DFT results

formula; space group; theory; remark; result
ZnAl2GeN4; I-42m; DD-r²SCANH; -; calculated smallest direct gap 4.797 eV
C3H12InN; R3m; SevenNet-0+D3(BJ) (machine-learned potential); doubtful: it relaxed to a cell whose proportions differ from the given one's by over 8%; volume 11.4 Å³ per atom